With DD-PBE0 on HSE06 geometries, we obtain for a complex of Zn incorporated on the Sn sublattice and Ga incorporated on the Sn sublattice in rutile stannic oxide (space group P4_2/mnm, tetragonal) (charge -2, spin 1/2, about Cs symmetry, nucleus: Sn with 6 O at 2.01 to 2.09 Å, 4.74 Å from the atom with the most spin) (remark: the isotropic part lacks core polarization) a ¹¹⁹Sn isotropic hyperfine parameter of 18.1 MHz and an axial component b of the tin-119 hyperfine tensor (A∥ = A_iso + 2b) of 0.44 MHz.